DFT results

We ran r2SCAN on Sc4BiSe3 (Fmmm) and found that its unit-cell parameter a is 7.956 angstrom, its cell parameter along the b axis is 7.966 angstrom, its c-axis length is 11.21 angstrom, its D_calc is 5.851 g cm⁻³ and its average nearest-neighbor distance is 2.749 angstrom.
We ran AM05 on TaLiS3 (Pnma, orthorhombic) ((010)-plane biaxial strain: +3%) and found that its m_e* is 0.94 m0.
We ran r2SCAN+D3(BJ) on rutile TiO2 (P42/mnm) and found that its m_e* is 0.88 m0. Experiment gives TiO2 (anatase, I41/amd) an electron mass of 1 m_e (approximate).
We ran LDA on VTaSSe3 (P3m1, trigonal) and found that its net magnetic moment μ is 0.00 μ_B/atom.
We ran r2SCAN on IrPt5Cu4 (P4/mmm) and found that its D_calc is 17.20 g cm⁻³, its average nearest-neighbor distance is 2.653 angstrom, its unit-cell parameter a is 2.744 angstrom, its c-axis length is 18.23 angstrom and its average distance from the Ir site to its 12 nearest neighbors is 2.737 angstrom.
When Zn5CdS6 (R3, rhombohedral) (ε_[11-20] = +4.5%, uniaxial) is calculated with WC, the theoretical energy band gap is 1.80 eV.
When Y2Ag6Al (C2/m) is calculated with LDA (remark: doubtful: it includes the strain energy of another functional's geometry), the ΔH_f is -0.24 eV/atom.
When Ga3NP2 (P3m1, trigonal) is calculated with r2SCAN, the average volume per atom is 17.2 Å³ per atom.
When CaO (quicklime) (Pm-3m, cubic) is calculated with rSCAN, the theoretical energy band gap is 3.35 eV. Measurements on CaO (Fm-3m) find a band gap of 7.0 eV.
We ran HSE06 on Ba2OTe (P4/nmm, tetragonal) and found that its theoretical energy band gap is 2.66 eV. Experimentally, Ba2OTe (P4/nmm) has an optical gap of 3.0 eV (approximate value).
We ran vdW-DF2 on LaFAt2 (R3m, rhombohedral) (remark: doubtful) and found that its m_e* is 5.40 m0.
We ran HSE06+D3(BJ) on C18H12N4 (P-1, triclinic) (under 1.5 GPa pressure) (remark: doubtful) and found that its hole conductivity effective mass (directional harmonic mean) is 0.583 m0.